## chalcopyrite silver selenogallate
PET-MAD-S 1.6 (machine-learned potential) results
softest optical mode frequency at q = 0 (negative if unstable): 30.14 cm^-1

## SnSrSSe (Pmm2)
DFT (LDA) results
Debye temperature (elastic): 240.6 K

## GaB2NSb2 (P3m1)
DFT-PBEsol results
formation energy: 0.16 eV per atom

## Cs2SeI4 (I4/mmm), +1.5% biaxial strain in the (001) plane
DFT-r2SCAN results
strain perpendicular to the (001) plane: -1.237 %

## stannite-type CZGeS, (001) plane strained biaxially by -0.5%
DFT-r2SCAN results
volume per atom: 18.4 Å^3/atom

## Ge2Sn5Si (Cmm2)
DFT-r2SCAN results
volume per atom: 31.7 Å^3/atom

## CdCaK2Sb2 (P-4m2), uniaxial [100] strain of +2.4%, laterally clamped
DD-r2SCANH results
computed band gap: 1.56 eV

## Sn4Au2Pd (R-3m), uniaxial strain ε = +2% along [0001]
HISS+SOC results
near-Fermi-level density of states (DOS, window half-width ≈ 0.2 eV): 0.349 states/eV per atom
energy difference ΔE with respect to the unstrained lattice: 2.455 meV atom⁻¹
uniaxial stress (tension positive): 1.806 GPa

## MgZr3N (Pmmm), -2.4% uniaxial strain along [100]
DFT-PBEsol results
remark: without LO-TO splitting
highest optical phonon frequency at Γ: 606 cm^-1

## In2CdSiO6 (R3), (0001) plane strained biaxially by +2.25%
B3LYP results
computed band gap: 3.13 eV

## In4NP3 (Amm2)
DFT-HSE06 results
volume per atom: 22.9 Å^3/atom

## Sc2CH2 (P-3m1), (0001) plane strained biaxially by -0.5%
WC results
volume per atom: 10.4 Å^3/atom

## Ga2Ni2Si (P-3m1)
DFT-r2SCAN results
remark: without LO-TO splitting
highest optical phonon frequency at Γ: 340 cm^-1

## Al3Ga2InN6 (P3m1)
PET-OMAD-S (machine-learned potential) results
volume per atom: 11.6 Å^3/atom

## Pd2Ta5 (I4/mmm), (001) plane strained biaxially by +0.8%
DFT-r2SCAN results
unit-cell parameter a: 3.311 angstrom
c: 21.94 angstrom
mass per unit volume: 15.43 g cm⁻³
average nearest-neighbor distance: 2.776 angstrom
shortest Pd nearest-neighbour distance: 2.720 angstrom
longest Pd bond length in the first coordination shell: 3.311 angstrom

## Pt3ScMg2 (P4/mmm)
vdW-DF-cx results
computed band gap: 0.00 eV